{"formula": "C₂₀H₂₂N₄O₆", "sg": "P-1", "xc": "r²SCAN+rVV10", "stiffness matrix element C45 [GPa]": 2.3, "stiffness matrix element C46 [GPa]": 1.7, "stiffness matrix element C56 [GPa]": 0.6}